DFT results

formula, functional, result
"In dopant occupying void site 1, surrounded by 1 Ti, 4 Ge and 2 Si atoms, in the film of amorphous-Ti0.50(Si,Ge)0.50-on-Si0.5Ge0.5 contact sample 11", "r2SCAN (VASP, relaxed)", ΔE_seg (bulk reference) -0.797 eV; ΔΦ_Bn -0.176 eV; ΔV on dopant incorporation 3.77 Å3
"Σ13(320) rhodium grain boundary with Si substituted at the spacious site, P substituted at the compressed site and one S atom in interstitial void 1", "r2SCAN (VASP, on a learned potential's structure, coarse mesh)", grain boundary segregation energy per defect -1.15 eV; grain boundary energy -0.549 J/m^2
"boron migrating through the Si⁰-Si³⁺-O linkage (entry 2, Si-Si distance 2.30 Å, Si-O-Si bond angle 121°) in model E of the SiO2/Si(110) interface with total charge +1", "HSE06 (VASP, on a learned potential's structure)", "defect formation energy E_form (atom referenced to its energy in c-Si, reference host in the same charge state) 1.34 eV; reaction energy ΔE for the diffusion step 0.235 eV"
Si(110)/SiO2 interface model A with As migrating along the 131° Si3+–O–Si4+ linkage across site 6, HSE, reaction energy ΔE for the diffusion step 0.284 eV; activation barrier E_a for the diffusion jump 0.761 eV
"a Σ5(310) grain boundary in Mo with its tight atom taken out, in a 3-fold cell", PET-MAD (a learned potential), grain boundary segregation energy per defect -0.0797 eV; grain boundary energy 2.52 J/m^2; excess volume per unit area 0.419 Å
"arsenic dopant replacing silicon at site 1 of atomic plane 4 (coordinated by 4 Si) at the interface between silicon and amorphous Ti0.50Si0.50, sample 11", "a tunnelling model on r2SCAN (VASP, relaxed, k points: 6)", log₁₀[ρ_c/(Ω cm²)] -9.41
"(20-23) ruthenium grain boundary with sulfur and oxygen in interstices 1 and 2, respectively, and a second oxygen atom replacing the compressed host atom", "r2SCAN (our DFT code, on a learned potential's structure, mesh ang: 32)", grain boundary segregation energy per defect -1.84 eV; grain boundary energy -1.08 J/m^2
"Ge diffusion hop along the Si⁰–C–NH pathway, with C on the Si¹⁺ site and NH on the O site, in Si(110)/SiO2 interface model A at a strain of +1.4% (entry 46: Si–Si = 2.36 Å, ∠Si–O–Si = 146°)", "r2SCAN (VASP, on a learned potential's structure, spin orbit: False)", reaction energy ΔE for the diffusion step -1.36 eV; activation barrier E_a for the diffusion jump 1.30 eV
oxygen on W(110) at +2% strain, BEEF-vdW (VASP), O adsorption energy at 1/4 ML coverage -4.07 eV; adsorption energy E_ads of the O added between 1/4 and 1/2 ML -3.96 eV; adsorption energy E_ads of the O added between 1/2 and 1 ML -3.43 eV; adsorbate-induced work function change at 1/4 ML 0.072 eV; O–surface stretching frequency at 1/4 ML 482 1/cm
"Si diffusion jump via O-Sn-O, with Sn occupying the Si⁴⁺ site, in SiO2/Si(110) interface model B (around site 9, ∠Si-O-Si = 130° and 122°)", HSE, E_form vs. the atom in crystalline Si 2.67 eV; reaction energy ΔE for the diffusion step -2.32 eV
the insertion of GeH(NH2) into H3C-SiH3, "OrbMol (a learned potential, on PBE0 structures)", insertion barrier relative to separated reactants 132.73 kJ/mol; E(products) − E(reactants) -73.41 kJ/mol
O/Os(0001) at -2% strain, PET-MAD (a learned potential), O adsorption energy at 1/4 ML coverage -3.26 eV; adsorption energy E_ads of the O added between 1/4 and 1/2 ML -2.99 eV; adsorption energy E_ads of the O added between 1/2 and 1 ML -2.33 eV; O–surface stretching frequency at 1/4 ML 533 1/cm
"Ga_Ge substitutional defect with 3 Ti, 2 Ge and 1 Si neighbours in the a-Ti0.33(Si,Ge)0.67 contact layer on Si0.5Ge0.5 (site 5 of sample 4)", "PET-MAD (a learned potential, unrelaxed)", ΔE_seg (bulk reference) -0.126 eV
O/Be(0001) at -4.9% strain, BEEF-vdW (Quantum ESPRESSO), O adsorption energy at 1/4 ML coverage -3.45 eV; adsorption energy E_ads of the O added between 1/4 and 1/2 ML -2.50 eV; adsorption energy E_ads of the O added between 1/2 and 1 ML 0.577 eV; adsorbate-induced work function change at 1/4 ML 0.68 eV; O–surface stretching frequency at 1/4 ML 547 1/cm
second variant of the (10-14) grain boundary in ruthenium with carbon both occupying interstice 2 and substituting for the loosely packed host atom, PET-MAD (a learned potential), grain boundary segregation energy per defect -0.219 eV; grain boundary energy 1.34 J/m^2; excess volume per unit area 0.898 Å
oxygen on a monolayer of Ru on Rh(111), the mean of r2SCAN and BEEF-vdW, O adsorption energy at 1/4 ML coverage -2.85 eV; adsorption energy E_ads of the O added between 1/4 and 1/2 ML -2.35 eV; adsorption energy E_ads of the O added between 1/2 and 1 ML -1.73 eV; adsorbate-induced work function change at 1/4 ML 0.20 eV; O–surface stretching frequency at 1/4 ML 487 1/cm; surface–subsurface layer swap energy with adsorbed O 0.11 eV atom⁻¹
formation of H3Si–CClBr–GeH3 from CClBr and H3Si–GeH3 by insertion, "OrbMol (a learned potential, on PBE0 structures)", insertion barrier relative to separated reactants 6.97 kJ/mol; E(products) − E(reactants) -299.84 kJ/mol; singlet–triplet gap of the inserting species 76.16 kJ/mol
"P migration along the Si⁰–Si²⁺–O path at the Si(111)/SiO2 interface under -7.0% strain (model A, entry 70, Si–Si distance 2.31 Å, Si–O–Si angle 148°)", PET-MAD (a learned potential), E_form vs. the atom in crystalline Si 2.20 eV; reaction energy ΔE for the diffusion step 1.75 eV
sample 11 of silicon contacted by amorphous Ti0.50Si0.50 with the Si atom at site 1 of plane 2 (adjacent to 1 Ti and 4 Si) replaced by S, "PET-MAD (a learned potential, unrelaxed)", ΔE_seg (bulk reference) -0.694 eV
"B for Si in plane 4 (site 2, with 4 Si as neighbours) at a contact of amorphous Hf0.50Si0.50 on Si, sample 1", HSE06 + SOC, ΔE_seg (bulk reference) -0.665 eV; ΔΦ_Bn 0.968 eV
"Al for Ge in plane 1 (site 3, with 2 Ti, 1 Ge and 2 Si as neighbours) at a contact of amorphous Ti0.33(Si,Ge)0.67 on Si0.5Ge0.5, sample 3", "r2SCAN (our DFT code, unrelaxed)", ΔE_seg (bulk reference) -0.424 eV; ΔΦ_Bn 0.403 eV
"Se jump between two O neighbors of Si⁴⁺ in Si(001)/SiO2 interface model A (site 21, Si-O-Si bond angles of 144° and 139°)", HSE, E_form vs. the atom in crystalline Si 2.51 eV; reaction energy ΔE for the diffusion step 0.290 eV; activation barrier E_a for the diffusion jump 0.316 eV
"Se in a void of the film (site 1, with 1 Ti and 7 Si as neighbours) at a contact of amorphous Ti0.50Si0.50 on Si, wide sample 6", HSE06 + SOC, ΔE_seg (bulk reference) -1.74 eV; ΔΦ_Bn -0.0996 eV
oxygen on Zn_ML/Rh(111), PET-MAD (a learned potential), O adsorption energy at 1/4 ML coverage -3.19 eV; adsorption energy E_ads of the O added between 1/4 and 1/2 ML -2.57 eV; adsorption energy E_ads of the O added between 1/2 and 1 ML -0.231 eV; O–surface stretching frequency at 1/4 ML 413 1/cm